Simulation summary

LaCuRhGe$_2$ [I$\bar{4}$m2, no. 119], (100) surface, t$_{film}$ = 6.3 Å | DFT (PBEsol) | density of states within about 0.2 eV of the Fermi level 0.595 states/eV per atom
TaAlB [Cmcm, no. 63], (100) surface, t$_{film}$ = 8.2 Å | DFT (PBEsol) | density of states within about 0.2 eV of the Fermi level 0.669 states/eV per atom
YScAs [P4/nmm, no. 129], (101) surface, t$_{film}$ = 10.8 Å | optB86b-vdW | density of states within about 0.2 eV of the Fermi level 1.290 states/eV per atom
In$_4$Sn$_5$ [C2/m, no. 12], (010) surface, t$_{film}$ = 9.6 Å | HSEsol (remark: doubtful) | density of states within about 0.2 eV of the Fermi level 0.350 states/eV per atom
LaNi$_2$In [R$\bar{3}$m, no. 166], (10$\bar{1}$0) surface, t$_{film}$ = 7.7 Å | DFT (r2SCAN) | density of states within about 0.2 eV of the Fermi level 0.653 states/eV per atom
Nb$_5$Al$_3$ [I4/mcm, no. 140], (101) surface, t$_{film}$ = 11.3 Å | vdW-DF3-opt2 | density of states within about 0.2 eV of the Fermi level 0.923 states/eV per atom
HfNbIn [I4mm, no. 107], (110) surface, t$_{film}$ = 7.5 Å | r2SCAN+D3(BJ) | density of states within about 0.2 eV of the Fermi level 1.278 states/eV per atom
La$_3$RuIn, (10$\bar{1}$0) thin film, roughly 13 angstroms thick, using the ordered phase's crystallographic axes, outermost lanthanum atoms replaced by scandium | BLYP | density of states within about 0.2 eV of the Fermi level 0.855 states/eV per atom
TiTa2Se4 [C2/m], (110) surface, 13.1 Å film | DFT (PBEsol) | density of states within about 0.2 eV of the Fermi level 0.601 states/eV per atom | spin polarisation near the Fermi level 18.19 % | largest spin moment on one atom 0.651 μB
Heusler MgNi$_2$In, (110) surface, t$_{film}$ = 4.3 Å | DFT (r2SCAN) | density of states within about 0.2 eV of the Fermi level 0.581 states/eV per atom
Ir$_2$PdSi$_2$ [P4/mbm, no. 127] | DFT-LDA | density of states within about 0.2 eV of the Fermi level 0.339 states/eV per atom
Cr3CAs [Cmcm], (110) surface, 5.6 Å film | hybrid DFT (HSE06) (remark: not the ground state) | density of states within about 0.2 eV of the Fermi level 0.061 states/eV per atom | spin polarisation near the Fermi level 59.41 % | largest spin moment on one atom 3.241 μB
Sn$_5$HgSe$_6$ [C2/m, no. 12], (010) surface, t$_{film}$ = 18.8 Å | optPBE-vdW | density of states within about 0.2 eV of the Fermi level 0.228 states/eV per atom
TiRh$_8$, (110) thin film, t$_{film}$ ≈ 11 Å, surface ∥ parent {100}_cubic | DFT (r2SCAN) | density of states within about 0.2 eV of the Fermi level 1.306 states/eV per atom
PdNi$_4$, (100) thin film, thickness ≈ 7 Å, indexed as {211} in the underlying cubic cell, Pt substituted for the outermost Ni | N12 | density of states within about 0.2 eV of the Fermi level 1.730 states/eV per atom | spin polarisation near the Fermi level -61.09 % | largest spin moment on one atom 0.696 μB
WAs$_2$ [C2/m, no. 12], (010) surface, t$_{film}$ = 9.9 Å | hybrid DFT (HSE06) | density of states within about 0.2 eV of the Fermi level 0.232 states/eV per atom